First-principles data

## tetragonal ZnMg₂O₃ (space group P4/nmm, #129), (001) surface plane, slab thickness = 12.7 Å
HSE12s results
remark: doubtful: it includes the strain energy of another functional's geometry
surface energy σ: 0.71 J m⁻²